Simulation summary

Formula & Case & Functional & Remark & C_Q(¹⁷O) [MHz] \\
\hline
amorphous-phase InGaZnO4 & O atom (bonded to 3 In; to 4 In without the defect; 2.78 Å from the defect) at interstitial H (charge -1; as a hydroxyl; nearest metals Ga at 2.3 Å, Ga at 2.5 Å, Zn at 2.8 Å, In at 2.9 Å and In at 3.0 Å) & LAK on r2SCAN geometries & such values missed their lab check; a learned potential made the glass; it may ionize in a larger cell; metals trap two of the electrons, and in HSE06 such forms are almost never as stable as charge +1; includes a lasting rearrangement of the glass & 3.81 \\